Calculated properties

We ran r2SCAN meta-GGA on Ca2Ti2As2OCl2 (I4/mmm) (-1.5% biaxial strain in the (001) plane) and found that its magnetic moment per atom is 0.1 μB/atom. We ran PBEsol+D3 on COTe (R3m, rhombohedral) (remark: without LO-TO splitting) and found that its highest optical phonon frequency at Γ is 1940 cm⁻¹. When hexagonal Mn₃Ge (+1.5% axial strain in the [0001] direction) is calculated with LDA+SOC, the N(E) within ~0.2 eV of EF is 1.575 states/eV per atom, the largest single-site spin moment (m_max) is 2.011 Bohr magnetons and the max. abs. orbital moment on a single atom is 0.028 Bohr magnetons. Measurements on unstrained Mn3Ge (hexagonal, P63/mmc) find an ordered moment of 2 μB (for Mn, neutron diffraction). We ran r2SCAN meta-GGA on Ba₃SrTi₄O₁₀ (I4/mmm, tetragonal) and found that its E_form is -3.1 eV atom⁻¹. When W₃Mo₂Ru₃ (Pm, monoclinic) is calculated with HSE06 hybrid DFT, the N(E) within ~0.2 eV of EF is 0.640 states/eV per atom. We ran DFT (PBEsol) on Rb₂Ag₂HfTe₄ (C2/m, monoclinic) (remark: doubtful: it includes the strain energy of another functional's geometry) and found that its E_form is -0.7 eV atom⁻¹. When Lu₂ScAlO₆ (C2/m, monoclinic) is calculated with r2SCAN meta-GGA, the direction-averaged hole mass mh (harmonic mean) is 1.300 m_e. We ran r2SCAN+rVV10 on Tl2Sc2As2O (I4/mmm) and found that its ρ is 6.992 g/cm3, its average nearest-neighbor distance ⟨dNN⟩ is 2.625 Å, its cell parameter a is 4.272 Å, its cell parameter along the c axis is 17.29 Å and its average distance from the Tl site to its 14 nearest neighbors is 3.610 Å. We ran r2SCAN0 on PdZnC4N4 (P42/mcm) (at 3 GPa) and found that its calculated min. direct gap is 6.428 eV. When Cd4HgS4Te (Cm) is calculated with Stillinger-Weber (force field), the mean atomic volume is 26 Å³ per atom. We ran HSE06 hybrid DFT on SiSn (P3m1, trigonal) (-0.75% isotropic strain within the (0001) plane) and found that its calculated min. direct gap is 1.161 eV. We ran PET-OMat-S (machine-learned potential) on BaCu₂P₂ (P4/nmm, tetragonal) and found that its mean atomic volume is 18 Å³ per atom.